DFT results

epsilon-InSe, Zn on the In site (site 2 of 2), sublattice concentration 1/16
functional: rVV10
remark: doubtful: the moment doesn't fit the electron count, so bands are partly filled on this k-mesh
total magnetic moment per cell: 0.547 μB
largest local magnetic moment (spin contribution): 0.036 μB

CdMg$_{4}$O$_{8}$Zn$_{3}$ in P3m1, no. 156, Fe on the Zn site (site 2 of 3), sublattice concentration 1/12
functional: DFT-PBEsol
remark: doubtful: the moment doesn't fit the electron count, so bands are partly filled on this k-mesh
total magnetic moment per cell: 4.288 μB
largest local magnetic moment (spin contribution): 3.468 μB

Br$_{5}$Cs$_{3}$Li$_{2}$ in Imm2, no. 44, neutral vacancy on the Br sublattice (14-fold site), periodic cell with 30 atoms
functional: r2SCAN+rVV10
total magnetic moment per cell: 1 μB
largest local magnetic moment (spin contribution): 0.046 μB

GeSb$_{2}$Te$_{4}$ in R3m, no. 160, Pd on the Ge site, sublattice concentration 1/7
functional: rVV10
remark: doubtful: the moment doesn't fit the electron count, so bands are partly filled on this k-mesh
total magnetic moment per cell: 1.232 μB
largest local magnetic moment (spin contribution): 0.257 μB

FeO$_{6}$Pb$_{2}$Ta in Amm2, no. 38, neutral vacancy on the Pb sublattice, periodic cell with 30 atoms
functional: rMS-RPBEl
remark: not the ground state
total magnetic moment per cell: 13 μB
largest local magnetic moment (spin contribution): 3.978 μB

GeO$_{3}$Zn in Pnma, no. 62, In on the Ge site, sublattice concentration 1/8
functional: r2SCAN+D3(BJ)-ATM
total magnetic moment per cell: 1 μB
largest local magnetic moment (spin contribution): 0.090 μB

AgCr$_{3}$O$_{8}$ in P$\bar{1}$, no. 2, vanadium on the Cr site (6-fold site), sublattice concentration 1/9
functional: r2SCAN+rVV10
total magnetic moment per cell: 8 μB
largest local magnetic moment (spin contribution): 2.401 μB

GeIn$_{2}$Na$_{2}$Se$_{6}$ in Cc, no. 9, neutral Na on the In site (site 2 of 2), periodic cell with 44 atoms
functional: r2SCAN+D3(BJ)-ATM
total magnetic moment per cell: 2 μB
largest local magnetic moment (spin contribution): 0.341 μB

pyrite-type O$_{2}$Zn, Ir on the Zn site, sublattice concentration 1/8
functional: DFT-PBEsol
total magnetic moment per cell: 1 μB
largest local magnetic moment (spin contribution): 0.078 μB

Mg$_{15}$Mn in P$\bar{6}$m2, no. 187, neutral vacancy on the Mg sublattice (site 5 of 5), periodic cell with 48 atoms
functional: DFT-r2SCAN
remark: doubtful
total magnetic moment per cell: 12.36 μB

MgBeZn2O4 in I-42m, Au substituting for Mg, 1 in 4
functional: mBJ
total magnetic moment per cell: 1 μB
largest local magnetic moment (spin contribution): 0.384 μB

C$_{3}$Cr$_{2}$N$_{3}$Ti$_{4}$ in P3m1, no. 156, P on the C site (site 3 of 3), sublattice concentration 1/12
functional: HISS
total magnetic moment per cell: 14.71 μB
largest local magnetic moment (spin contribution): 2.651 μB

Al$_{2}$In$_{2}$PSb$_{3}$ in Pm, no. 6, neutral vacancy on the Sb sublattice (site 1 of 3), periodic cell with 32 atoms
functional: r2SCAN+D3(BJ)
remark: doubtful
total magnetic moment per cell: 0.333 μB
largest local magnetic moment (spin contribution): 0.036 μB

AgCNO in P2$_{1}$/m, no. 11, Ge on the N site, sublattice concentration 1/8
functional: DFT-r2SCAN
total magnetic moment per cell: 1 μB
largest local magnetic moment (spin contribution): 0.081 μB

BeZnTe2 in Cm, In substituting for Zn (site 2 of 2), 1 in 8
functional: DFT-r2SCAN
total magnetic moment per cell: 1 μB
largest local magnetic moment (spin contribution): 0.227 μB

BaLa2O4 in Cmcm, neutral La vacancy, 28-atom cell
functional: DFT-r2SCAN
total magnetic moment per cell: 3 μB
largest local magnetic moment (spin contribution): 0.556 μB

Bi$_{3}$Fe$_{4}$LaO$_{12}$ in Pm, no. 6, neutral Fe on the Bi site (site 2 of 3), periodic cell with 40 atoms
functional: DFT-r2SCAN
total magnetic moment per cell: 45 μB
largest local magnetic moment (spin contribution): 4.057 μB

Cd$_{2}$HgMg$_{3}$S$_{6}$ in Cm, no. 8, neutral vacancy on the Mg sublattice (site 2 of 3), periodic cell with 36 atoms
functional: r2SCAN+rVV10
total magnetic moment per cell: 2 μB
largest local magnetic moment (spin contribution): 0.278 μB

CrO$_{3}$Yb orthochromite, N on the O site (5-fold site), sublattice concentration 1/24
functional: DFT-PBEsol
remark: 4f levels left out; 4f moments left out
total magnetic moment per cell: 23 μB
largest local magnetic moment (spin contribution): 2.727 μB

AsIn$_{2}$P in Pmn2$_{1}$, no. 31, Ge on the In site (next to 4 As), sublattice concentration 1/16
functional: DFT-PBEsol
remark: doubtful
total magnetic moment per cell: 0.303 μB
largest local magnetic moment (spin contribution): 0.026 μB

BaCrF$_{8}$Sn$_{2}$ in P$\bar{1}$, no. 2, In on the Sn site, sublattice concentration 1/6
functional: HLE16
total magnetic moment per cell: 11 μB
largest local magnetic moment (spin contribution): 3.864 μB

Bi$_{3}$SbSc$_{2}$Te$_{9}$ in Cm, no. 8, Zr on the Bi site (site 1 of 3), doped with 11.1% zirconium
functional: r2SCAN+D3(BJ)
total magnetic moment per cell: 1 μB
largest local magnetic moment (spin contribution): 0.579 μB

As$_{2}$Ba$_{2}$Ge in P2$_{1}$/c, no. 14, In on the Ge site, sublattice concentration 1/8
functional: N12
total magnetic moment per cell: 0.929 μB
largest local magnetic moment (spin contribution): 0.068 μB

delafossite AgInO$_{2}$ in R$\bar{3}$m, no. 166, Cr on the Ag site, doped with 7.69% chromium
functional: DFT-PBEsol
remark: doubtful: the moment doesn't fit the electron count, so bands are partly filled on this k-mesh
total magnetic moment per cell: 4.75 μB
largest local magnetic moment (spin contribution): 3.209 μB

SZn in P3m1, no. 156, Ti on the Zn site (site 3 of 8), sublattice concentration 1/24
functional: DFT-PBEsol
total magnetic moment per cell: 1.953 μB
largest local magnetic moment (spin contribution): 1.308 μB

N$_{6}$Zn in P1, no. 1, Ag on the Zn site, sublattice concentration 1/4
functional: SCAN
total magnetic moment per cell: 1 μB
largest local magnetic moment (spin contribution): 0.325 μB

Na2TiF6 in P-31m, neutral F vacancy, 27-atom cell
functional: DFT (LDA)
total magnetic moment per cell: 1 μB
largest local magnetic moment (spin contribution): 0.504 μB

FeLa$_{2}$O$_{6}$Sc in P$\bar{1}$, no. 2, neutral interstitial O, periodic cell with 30 atoms
functional: DFT-r2SCAN
remark: not the ground state
total magnetic moment per cell: 15 μB
largest local magnetic moment (spin contribution): 4.100 μB

BiBrCa$_{4}$Te$_{2}$ in I4/mmm, no. 139, Sb on the Te site, sublattice concentration 1/10
functional: DFT-r2SCAN
remark: doubtful
total magnetic moment per cell: 0.247 μB
largest local magnetic moment (spin contribution): 0.044 μB

Br$_{2}$I$_{4}$Sn$_{3}$ in P$\bar{3}$m1, no. 164, neutral Li interstitial defect, periodic cell with 36 atoms
functional: optB86b-vdW
remark: doubtful
total magnetic moment per cell: 0.004 μB
largest local magnetic moment (spin contribution): 0.001 μB

Ba$_{2}$LaO$_{6}$Ta in R$\bar{3}$, no. 148, Pd on the Ta site, sublattice concentration 1/4
functional: DFT-r2SCAN
total magnetic moment per cell: 1 μB
largest local magnetic moment (spin contribution): 0.323 μB

Br$_{6}$PbRb$_{4}$ in R$\bar{3}$c, no. 167, neutral vacancy on the Br sublattice, periodic cell with 44 atoms
functional: DFT (LDA)
total magnetic moment per cell: 1 μB
largest local magnetic moment (spin contribution): 0.828 μB